## amorphous SiO2 with 4.1 OH per nm², band of the Si-O stretch of OH bonded to Si (mixed with the Si-O stretch of O bonded to Ru and Si; the highest in wavenumber of 3 such; one mode per cell) at the reacting site after the step O-H* + O-Ru(C5H5)* → (O)2Ru* + CpH (earlier: RuCp2 binds at O-H and loses Cp as CpH), 1.5 nm² cell
rev-vdW-DF2 results
remark: not checked against measurements; one small patch, and a learned potential made the glass; the product may have lower forms
IR intensity per cell with the field normal to the surface: 0.0 km/mol

## OH/H-terminated Si(100)-(2×1) (one of each per dimer, all OH on the same side of the dimer row), band of the Si-H stretch of SiH bonded to three Si (2 modes per cell) at the reacting site before the step O-H* + O-MoO2Cl* → (O)2MoO2* + HCl (earlier: MoO2Cl2 binds at O-H and loses Cl as HCl), simulation cell of 1.2 nm²
rev-vdW-DF2 results
remark: not checked against measurements
IR intensity per cell with the field normal to the surface: 21 km/mol

## hydroxylated m-HfO₂(1̄11) (2.3 terminal OH and 2.3 μ-OH per nm²), band of the bend of OH bonded to Hf (one mode per cell) at the reacting site before the step O-H* + GaEt3 → O-GaEt2* + C2H6, simulation cell of 1.3 nm²
r²SCAN+rVV10 results
remark: not checked against measurements
IR intensity per cell with the field normal to the surface: 26 km/mol

## amorphous InGaZnO4 with 6.9 OH per nm², band of the O-H stretch of hydrogen-bonded OH bonded to two Zn (the lower in wavenumber of 2 such; one mode per cell) at the reacting site after the step O-MoO2Cl* + H2O → O-MoO2(OH)* + HCl (earlier: MoO2Cl2 binds at O-H and loses Cl as HCl), 1.2 nm² cell
rev-vdW-DF2 results
remark: not checked against measurements; one small patch, and a learned potential made the glass; the product may have lower forms
IR intensity per cell with the field normal to the surface: 3.3 km/mol